DFT results

Crystal & Space group & System & Method & Remark & Result & experimental value \\
\hline
Fe$_{2}$O$_{3}$ & R$\bar{3}$c, No. 167 & +1% uniaxial strain along [1-100] & DFT-PBE & - & net magnetization 0.40 μB per atom & unstrained Fe2O3 (α (hematite), R-3c): saturation moment per atom 0.002 μB (in a saturating field, along perpendicular to [111], weak ferromagnetic moment of canted antiferromagnet) \\
Mo$_{2}$SSe$_{2}$Te & P3m1, No. 156 & +1.5% biaxial strain in the (0001) plane, other dimensions held & PBE+D3(BJ) & - & CBM effective mass 0.64 m_0 & - \\
AlB$_{7}$N$_{8}$ & Cm, No. 8 & at 1 GPa & PBE+D3(BJ) & doubtful & hole eff. mass (directional harmonic avg.) 1.063 m_0 & - \\
GaAlSb$_{2}$ & Cm, No. 8 & +4.5% shear strain between [100] and [010] & PET-MAD-S 1.6 (machine-learned potential) & - & E$_{strained}$ − E$_{unstrained}$ 3.906 meV/atom; σ$_{shear}$ 0.990 GPa & - \\
Pb2GaSbO6 & P4/mmm & - & AM05 & - & average volume per atom 12.6 Å³ per atom & - \\
LiHNb$_{2}$O$_{6}$ & R3, No. 146 & - & DFT-r2SCAN & - & computed lowest direct band-gap energy E$_{dir}$ 3.693 eV & - \\
Sr$_{3}$Zr$_{2}$TiO$_{9}$ & Cmmm, No. 65 & +2.25% shear strain between [010] and [100] & PBE0+D3(BJ)-ATM & - & computed bandgap 4.89 eV & - \\
L12 PtNi3 & Pm-3m & - & MACE-MPA-0 (machine-learned potential) & - & polycrystalline longitudinal elastic wave velocity v$_{l}$ 5.164 km/s; transverse wave speed c$_{T}$ in a polycrystalline solid 2.713 km/s; θ$_{D}$ from the mean sound velocity 392.2 K & - \\